Calculated properties

Calculations on a Zn atom (bonded to 4 O at 1.95 to 1.98 Å) in InGaZnO4 (amorphous, quench rate = 270 K/ps) (melt-quench model no. 6, without defects) with r2SCAN with semicore states (remark: such values missed their lab check; a learned potential made the glass) yield a nuclear quadrupole coupling constant C_Q of ⁶⁷Zn of 8.7 MHz.

With r2SCAN on r2SCAN+rVV10 geometries, we obtain for a surface Al atom (bonded to 6 Ru and 2 Al, and to N and Si of the adsorbate; 0.2 Å above the adsorbate-free surface's top heavy atom) beside reacted SiH2(NMe2)2 (split into C4H12N2Si (on Al and Ru) and 2 × H (on Ru)) on pristine RuAl (110) facet (surface concentration Γ = 1.00 nm⁻²) (remark: other products may be lower) a ground-state q_Bader(Al) of 1.92 e and a Bader charge of Al with the core hole (hole charge included) of 0.61 e.

Calculations on the cleavage of chain-like *C6 into *CCCC and *C2 on the (111) facet of Rh (chain-C6: a chain of bare carbon atoms) with rev-vdW-DF2 yield a C–C distance at the transition state (breaking bond) of 2.00 Å, a ν_imag of the transition state (magnitude, slab frozen) of 316 1/cm, a net adsorbate charge at the transition state from Bader analysis of -1.35 e and a ZPE correction to the forward barrier of -0.06 eV.

Calculations on the reaction Al(C2H5)(Cp)* → Al(Cp)* + C2H5* on Al/Ir-terminated IrAl(110) with optB88-vdW//rev-vdW-DF2 (remark: this method puts whole depositions too far uphill) yield a reaction energy relative to isolated adsorbed species, without coadsorbate interactions of 0.26 eV.

With RPBE, we obtain for W migration by the vacancy mechanism in Pt in Fm-3m (path: the lowest for long-range travel, on Pt's site, paired with a vacancy of Pt) an activation energy for migration of 2.69 eV.

With rev-vdW-DF2//r2SCAN+rVV10, we obtain for SiMe3(NEt2) adsorbed on hydroxylated monoclinic HfO2(-111), with 2.3 terminal OH and 2.3 bridging OH per nm² (molecular adsorbate, areal density 0.76 nm⁻²) (remark: not checked against measurements) an E_ads (negative for stable adsorption) of -0.85 eV.

With RPA+rSE@PBEsol//r2SCAN+rVV10, we obtain for HfCl4 adsorbed on bare β-Ga2O3(010) (coverage 0.73 per nm², intact) (remark: not checked against measurements; the surface is metastable, as it has a lower form; at best metastable, as a reacted form is lower in r2SCAN+rVV10; a bond of the surface opens) an E_ads (negative for stable adsorption) of -3.83 eV.

With RPBE, we obtain for a 2-atom Co cluster on Ru(0001), with a quarter layer of O in hcp hollows (2×2) (lowest form found, unreacted with the surface) (remark: the same calculation in r2SCAN+rVV10 missed its lab check; rests on an intact structure that is metastable against reacting with the surface) an energy released per atom when isolated adatoms aggregate into the cluster (positive if exothermic) of 0.25 eV, a reaction energy for cluster(N) → cluster(N−1) + isolated adatom, all adsorbed of 0.50 eV, an energy per atom relative to the bulk metal of 1.31 eV and a binding energy per atom relative to free atoms (positive = bound) of 3.05 eV.

Calculations on an F atom (bonded to Xe, and to Al of the surface) of intact adsorbed XeF2 on clean α-Al2O3(0001) (surface concentration Γ = 0.73 nm⁻²) with HSE06 ΔSCF on r2SCAN+rVV10 geometries (remark: its lab check passed, but had no case like this; at best metastable, as a reacted form is lower; less sure, as electrons probably drifted into a level that the hole pulls down) yield a F 1s BE (vs. E_vac of the adsorbate-free surface, one-point calibration to experiment) of 690.95 eV.

With transition-state theory on PBE0-D3(BJ) on r2SCAN+rVV10 geometries, we obtain for one HF molecule in SiO2 (amorphous, densified) (remark: not checked against measurements; the glass is a bond-switching model; may hold only below about 10^4 Pa; uncertain by an order of magnitude or more; a real film may be far more permeable; in some cells a lower path may be missing) a dilute-gas permeability at 25 °C (log10 of the value in mol/(m s Pa), median of 5 cells) of -28.0.

With rev-vdW-DF2, we obtain for a single W dopant replacing a host atom 2.5 Å under the Mo(111) surface (remark: this method missed its lab check on pure metals) a substitutional energy of W at the Mo site (μ_W and μ_Mo from the pure solids) of 0.03 eV and a segregation energy relative to the equivalent site 5.2 Å below the surface (negative if this site is favored) of 0.01 eV.

With HISS, we obtain for vanadium in an interstitial position in diamond cubic silicon (net spin moment: 4 μB for charge +1, 5 μB for charge 0) (remark: the spin is unsure; this level is far from its measurements; this method missed its lab check) a donor level (+/0) above E_v of 1.38 eV and a donor level (+/0) below E_c of 0.04 eV.

Calculations on the reaction [C6H4N3]* + HfCl4 → Cl* + [C6H4N3]HfCl3 at a full inhibitor layer of benzotriazole (bound by benzotriazole + NH2* → C6H4N3* + NH3; 3.4 per nm²) on a-Si3N4 surface bearing 4.3 NH2 groups and 4.3 NH groups per nm² (at a gas pressure of 10 Pa, in a 1.16 nm² simulation cell) with transition-state theory on r2SCAN+rVV10 (remark: not checked against measurements; its edge-sharing tetrahedra may be unusually reactive; one patch of a glass that a learned potential made; the slab has a lower form; with estimated vibrations) yield a log10 of the net rate per site in s⁻¹ at 150 °C, ignoring competing reactions of -16.9, a log10 of the net rate per site in s⁻¹ at 250 °C, ignoring competing reactions of -14.0 and a log10 of the net rate per site in s⁻¹ at 350 °C, ignoring competing reactions of -12.0.

With HSE06 hybrid DFT, we obtain for Cs5Cd2Tl11 in No. 38 (r2SCAN-optimized geometry with lattice parameters a < c < b) a ⟨v_F⟩ of 7.42 ×10⁵ m/s.

With PBEsol ΔSCF on r2SCAN+rVV10 geometries, we obtain for an N atom (in C5H16NSi, which has no bond to the surface; bonded to H, 2 C and Si; donating an H bond to O) of reacted SiMe3(NMe2) (turned into C5H16NSi (with H from the slab, with no bond to the surface)) on hydroxylated anatase TiO2(001) at a terminal OH coverage of 4.7 nm⁻² (surface concentration Γ = 0.78 nm⁻²) (remark: not checked against measurements; the real surface's full reconstruction is left out; other products may be lower) a N 1s CLS (reference: N bonded to 2 C and 1 Si in gaseous TMSDMA) of 2.75 eV.

With transition-state theory on r2SCAN+rVV10, we obtain for the reaction HfCp(NMe2)3 → Hf(C5H5)(NMe2)2* + NMe2* (HfCp(NMe2)3 = (cyclopentadienyl)tris(dimethylamido)hafnium) at a full inhibitor layer of butanoic acid (bound by nPrCOOH → C4H7O* + O* + ½ H2; 4.0 per nm²) on bare W(110) (1.48 nm² cell, gas at 10 Pa) (remark: not checked against measurements; from a constrained structure, not a true saddle; the final products' energy is unknown; with estimated vibrations) a log10 of the net rate per site in s⁻¹ at 150 °C, ignoring competing reactions of -36.6, a log10 of the net rate per site in s⁻¹ at 250 °C, ignoring competing reactions of -31.0 and a log10 of the net rate per site in s⁻¹ at 350 °C, ignoring competing reactions of -27.1.

With r2SCAN on r2SCAN+rVV10 geometries, we obtain for an F atom (in F2N; bonded to N; one of 2 alike) of reacted NF3 (split into F2N (on Ge) and F (on Ge)) on bare Ge(100) in the p(2×2) buckled-dimer reconstruction (surface concentration Γ = 0.78 nm⁻²) (remark: other products may be lower; less sure, as electrons probably drifted into a level that the hole pulls down) a Bader charge of F with the core hole (hole charge included) of 0.13 e and a ΔN_Bader of the adsorbate (core-hole state minus ground state, overestimates charge transfer) of 0.36.

With r2SCAN+rVV10, we obtain for antipolar o-ZrO2 (Pbca) with 6.25% Pb cation substitution compensated by 3.12% vacancies on the O sublattice (relaxed lattice parameters and positions (zero stress), one Zr30Pb2O62 SQS, no configurational averaging) (remark: not checked against measurements) an energy relative to the polar orthorhombic Pca2_1 phase of -13.8 meV per formula unit.

With DD-PBE0 on HSE06 geometries, we obtain for aluminum substituting for tin in rutile tin dioxide in No. 136 (charge 0, spin 1/2, about C2v symmetry, nucleus: Sn with 6 O at 2.06 to 2.09 Å, 4.14 Å from the atom with the most spin, mean of 4 alike) (remark: the isotropic part lacks core polarization) a Fermi contact term of the ¹¹⁹Sn hyperfine interaction of 11.2 MHz and an A_dip(¹¹⁹Sn) (A∥ = A_iso + 2A_dip) of -0.39 MHz.

Calculations on Si3H8 adsorbate on Ni-terminated δ-Ni2Si(100) (lattice axes b < a < c) with rev-vdW-DF2 (remark: an adsorbate has partly split) yield a minimum adsorbate–surface Si–Ni distance of 2.27 Å, a shortest adsorbate-surface Si-Si bond length of 2.88 Å, a minimum adsorbate–surface H–Ni distance of 1.56 Å, a d_max(Si-H) within the adsorbate of 1.77 Å and a maximum Si-Si bond length within the adsorbate of 2.87 Å.

Calculations on Te on O's site in wurtzite ZnO in P63mc (charge 0, atom: Zn with 3 O at 1.96 Å and 1 Te at 2.47 Å, 2.5 Å from the defect) with PBEsol ΔSCF on r2SCAN geometries (remark: such values missed their lab check, which had only other elements) yield a Zn 2p core-level binding energy shift from the defect-free crystal of 0.23 eV.

With PBE0-D3(BJ), we obtain for the gas-phase reaction AlCl2(OtBu) → AlCl(OtBu) + Cl (remark: not checked against measurements) a bond dissociation enthalpy (BDE) at 298 K of 476.2 kJ/mol and a ΔS of reaction at T = 298 K and p = 1 bar of 138 J/(mol K).

Calculations on polar orthorhombic (Pca21) Hf0.5Zr0.5O2 with Fe on 12.5% of the cation sites and compensating vacancies on 3.12% of the O sites (fully relaxed, one Hf14Zr14Fe4O62 special quasirandom structure (SQS), single-domain, x_1 along the long axis and x_3 along P, with P referenced to fluorite) with HSE06 hybrid DFT (remark: not checked against measurements) yield a d33 piezoelectric coefficient of -2.2 pm/V, a d31 piezoelectric coefficient of -5.3 pm/V, a d32 piezoelectric coefficient of -2.1 pm/V, a d15 piezoelectric coefficient of -4.5 pm/V, a d24 piezoelectric coefficient of 4.6 pm/V and an effective thin-film piezoelectric constant d33,f, clamped in plane, along c of -3.92 pm/V.

Calculations on the gas-phase dissociation SiH2(NEt2)⁺ → SiH(NEt2)⁺ + H with ωB97M-V//ωB97X-D3(BJ) (remark: not checked against measurements) yield a ΔE of dissociation at 0 K of 3.85 eV.